orthorhombic AgAuIn4 (Amm2, no. 38)
functional: BEEF-vdW
remark: doubtful: it includes the strain energy of another functional's geometry
ΔE vs. P-6m2 order: -2.512 meV/atom